Calculated properties

Crystal & Symmetry & System & Functional & Remark & Result \\
\hline
amorphous In-Ga-Zn-O (In:Ga:Zn = 2:3:1) & - & O atom (bonded to 1 In, 1 Ga and 1 Zn at 1.84 to 2.07 Å), non-defective cell, melt-quench realization 7 & LAK on r2SCAN geometries & such values missed their lab check; a learned potential made the glass & quadrupole coupling C_Q of ¹⁷O 5.18 MHz \\
hydroxylated monoclinic HfO2(001), with 7.6 bridging OH per nm² & - & band of the O-H stretch of OH bonded to two Hf and Mo (one mode per cell) at the reacting site after the step O-H* + MoO2Cl2 → O-MoO2Cl* + HCl, 1.1 nm² cell & r2SCAN+rVV10 & such values missed their lab check in r2SCAN+rVV10; the product may have lower forms & harmonic wavenumber 3743 cm-1; anharmonic wavenumber (Morse estimate) 3554 cm-1; harmonic wavenumber with D in place of H 2725 cm-1 \\
α-cristobalite SiO2(101) with 4.9 single silanols per nm² & - & band of the O-H stretch of hydrogen-bonded OH bonded to Si (one mode per cell) at the reacting site before the step Zr-O-H* + Hf(NMe2)4 → Zr-O-Hf(NMe2)3* + HNMe2 (earlier: ZrCl4 binds at O-H and loses Cl as HCl, then H2O replaces the grafted group's Cl with OH, releasing HCl (three times)), 1.6 nm² cell & r2SCAN+rVV10 & such values missed their lab check in r2SCAN+rVV10 & harmonic wavenumber 3368 cm-1; harmonic wavenumber with D in place of H 2461 cm-1 \\
Nb adatom on Mo(211) & - & - & transition-state theory on PBEsol with r2SCAN+rVV10's prefactor & the same calculation in r2SCAN+rVV10 missed its lab check on barriers; the prefactor is assumed, and may be tenfold off & rate per path of exchange with a surface atom (25 °C) 2.2e-09 s⁻¹; rate per path of exchange with a surface atom (100 °C) 3.7e-05 s⁻¹; rate per path of exchange with a surface atom (250 °C) 2.5 s⁻¹; rate per path of exchange with a surface atom (400 °C) 1200 s⁻¹ \\
N$_{2}$H$_{4}$* + O* → NH$_{2}$NH* + OH* on Ru(10-15) (8.9 O/nm² precoverage) & - & 1.35 nm² of surface per periodic cell & optB88-vdW//rev-vdW-DF2 & not checked against measurements; the layer rearranges into a higher form than its reference, and a lower one may exist; the search may have missed a lower arrangement of the layer & reaction energy (each species adsorbed separately) 0.00 eV \\
monoclinic zirconia & - & Mg at the Zr position complexed with an O vacancy, charge -1, spin 1/2, on the O site with 3 Zr at a mean 2.09 Å, about C1 symmetry, nucleus: Zr with 6 O at 2.05 to 2.26 Å, 3.43 Å from the atom with the most spin & DD-PBE0 on HSE06 geometries & hardly checked against measurements for such a metal; much of the isotropic part may be the PAW potential's error; the isotropic part is numerically unsure by about 3 MHz; the orbital term is left out, and may be large; the isotropic part lacks core polarization & isotropic ⁹¹Zr hyperfine coupling a -50.5 MHz \\
N(CH$_{3}$)$_{2}$ adlayer on Al-terminated NiAl(100) & - & 1.0 nm² of surface per periodic cell & rev-vdW-DF2 & - & work function (4.0 per nm²) 2.68 eV; mean Bader charge per adsorbate (4.0 per nm²) -0.92 e; work function (5.0 per nm²) 2.75 eV; mean Bader charge per adsorbate (5.0 per nm²) -0.90 e; work function (6.0 per nm²) 2.36 eV; mean Bader charge per adsorbate (6.0 per nm²) -0.92 e \\
AlN(10-10) fully covered with Al-OH and N-H groups (one OH per top Al, one H per top N) & - & surface O atom (bonded to 2 H and Al; donating an H bond to F, donating an H bond to O; 0.1 Å above the adsorbate-free surface's top heavy atom) beside intact adsorbed WF6, adsorption density 1.08 nm⁻² & r2SCAN on r2SCAN+rVV10 geometries & the surface is metastable, as it has a lower form; partly dissociated, with a bond stretched by over 18%; at best metastable, as a reacted form is lower; a bond of the surface opens & Bader charge of O (ground state) -1.47 e; Bader charge of O (with the core hole, counting its charge) -0.97 e \\
IGZO & P2/m & N at the O position complexed with an In vacancy, Ga and Zn ordered in rows, charge -1, spin 1/2, on the In site with 6 O at a mean 2.19 Å and the O site with 1 Ga and 3 In at a mean 2.15 Å, about C1 symmetry, nucleus: In with 6 O at 2.08 to 2.31 Å, 3.11 Å from the atom with the most spin & DD-PBE0 on HSE06 geometries & this charge is never the stable one; the isotropic part lacks core polarization & isotropic ¹¹⁵In hyperfine coupling a 11.4 MHz; axial ¹¹⁵In hyperfine coupling b (A∥ = a + 2b) 1.82 MHz \\
cubic yttrium oxide & Ia-3 & N at the O position complexed with N at the O position, charge +2, spin 1, about C2 symmetry, nucleus: Y with 4 O at 2.18 to 2.21 Å and 2 N at 2.36 Å, 2.36 Å from the atom with the most spin & PBEsol on HSE06 geometries & the isotropic part lacks core polarization & isotropic ⁸⁹Y hyperfine coupling a 5.87 MHz; axial ⁸⁹Y hyperfine coupling b (A∥ = a + 2b) -3.46 MHz \\
hydroxylated alpha-Al$_{2}$O$_{3}$ (0001) carrying 15.3 × 10¹⁴ bridging OH/cm² & - & those unreacted O-H bonds that were held in place (14 per cell) around the step O-H* + MoF6 → O-MoF5* + HF, cell covering 1.4 square nanometres & finite-field PBEsol & not checked against measurements; each bond is taken as a local mode & summed infrared intensity of their stretches (before the step, field normal to the surface) 72 km/mol \\
amorphous SiO$_{2}$ on (001) β-Ga$_{2}$O$_{3}$ & - & O atom (bonded to 3 Ga at 1.82 to 1.95 Å; 5.1 Å into the β-Ga2O3 from the interface) in a stack & HSE06 & one small model of the interface & intrinsic-atomic-orbital (IAO) charge of O (ground state) -0.77 e \\